{"compound": "PbHgSTe", "space_group": "R3m", "system": "neutral Pb-on-Hg antisite, 32-atom cell, from the pure elements", "method": "PET-MAD-S 1.6 (machine-learned potential)", "defect formation energy [eV]": -0.20}
{"compound": "HfS2", "space_group": "I-42d", "system": "(110) surface, 7.8 Å film", "method": "PBE", "remark": "doubtful: the cells may differ in a second way, such as a distortion that only some of them made, so their differences needn't come from the stated change", "electron affinity [eV]": 4.82}
{"compound": "rutile vanadium dioxide", "space_group": "P4₂/mnm, No. 136", "system": "(100) surface plane, d_slab = 4.6 Å", "method": "PBEsol", "remark": "doubtful", "DOS near EF (about ±0.2 eV) [states/eV per atom]": 0.973}
{"compound": "V₂CO", "space_group": "R3̄m, No. 166", "method": "PBEsol", "remark": "without LO-TO splitting", "highest-frequency Γ mode without LO–TO splitting [1/cm]": 785}